First-principles data

| compound | system | method | remark | NQCC C_Q for Ga-71 [MHz] | η (EFG) |
|---|---|---|---|---|---|
| low-density a-InGaZnO₄ (ρ = 5.53 g/cm³) | Ga atom (with a share of the trapped electrons; neighbours O at 1.85, 1.87 and 1.90 Å; nearest metal In at 2.65 Å; 1.79 Å from the defect) at an O vacancy (charge 0; the missing O was bonded to 3 In and 1 Ga; nearest metals In at 1.7 Å, Ga at 1.8 Å, In at 2.4 Å, In at 2.6 Å and Zn at 3.3 Å) | HSE06 on r2SCAN geometries | such values missed their lab check; a learned potential made the glass | 9.8 | 0.75 |